NiO2 in I41/amd | HISS (remark: doubtful: it includes the strain energy of another functional's geometry) | energy difference ΔE with respect to the P-3m1 phase 271.4 meV atom⁻¹
intermetallic PtAuPb2 in Pmma, No. 51 | LDA (remark: doubtful: it includes the strain energy of another functional's geometry) | energy difference ΔE with respect to the P-3m1 phase 45.91 meV atom⁻¹